Computed values

| Compound | Space group | Case | Theory | Remark | Result |
|---|---|---|---|---|---|
| hexagonal Ti<sub>4</sub>SiC<sub>2</sub>As | P-6m2 | - | SevenNet-l3i5 (machine-learned potential) | - | lowest q = 0 optical phonon frequency ν<sub>opt</sub> (minus sign if imaginary) 86.66 cm-1 |
| tetragonal Nb-Ru compound Nb<sub>5</sub>Ru<sub>3</sub> | P4/mmm | - | DFT-r2SCAN | - | calculated electronic band gap 0.00 eV |
| TaPd | P4/nmm | (100) surface, 8.2 Å film | EAM (force field) | - | specific surface energy 2.01 J/m² |
| In2SeS | P63mc | - | r2SCAN+D3(BJ)-ATM+SOC | - | mean atomic volume 28.1 Å^3/atom |
| trigonal Y-Pd-Zn compound Y<sub>3</sub>Pd<sub>2</sub>Zn(10-10) | P-3m1 | 4.3 Å slab | DFT-HSE06 | - | calculated electronic band gap 0.00 eV |
| Sn<sub>2</sub>Te<sub>2</sub>Se | - | Br atom occupying a Se lattice site (Br<sub>Se</sub>) in a sheet, site fraction 1/7 | MS1 | doubtful: it includes the strain energy of another functional's geometry | substitution energy -0.17 eV |
| tetragonal potassium indium bromide K<sub>4</sub>InBr<sub>5</sub>(001) | I4/m | 6.5 Å slab | PBEsol+D3 | - | ionization potential (IP) 5.28 eV |
| CsLaTe2 | P63/mmc | neutral Cs vacancy, 32-atom cell, from the pure elements | PBEsol+D3(BJ) | doubtful: it includes the strain energy of another functional's geometry | formation enthalpy 3.90 eV |
| ZrRuAl | Cmcm | (100) surface, 4.1 Å film | DFT-PBEsol | - | work function φ 4.47 eV |
| orthorhombic potassium niobium oxide KNbO<sub>3</sub> | Amm2 | neutral interstitial O (O<sub>i</sub>), 30-atom supercell | r2SCANh | - | calculated max. energy gap near E<sub>F</sub> 3.008 eV; calculated highest occupied to lowest unoccupied eigenvalue gap 3.008 eV |
| tetragonal titanium tungsten chromium nitride TiW<sub>2</sub>CrN<sub>2</sub>(110) | P4mm | 4.2 Å slab | DFT-r2SCAN | - | calculated electronic band gap 0.00 eV |
| orthorhombic Ru-Pt-Cu-Al compound RuPt<sub>3</sub>Cu<sub>2</sub>Al<sub>2</sub> | Fmmm | - | DFT-PBEsol | doubtful: the cell and its end members may not have kept one structure | excess enthalpy over a mechanical mixture of P4/mmm Pt<sub>2</sub>CuAl and P4/mmm Ru<sub>2</sub>CuAl 34.54 meV atom⁻¹ |